Within r²SCAN+rVV10, tetragonal BiBaSe2F (P4/nmm) (remark: has imaginary modes; without LO-TO splitting) is found to have a highest zone-center phonon frequency of 303 cm⁻¹.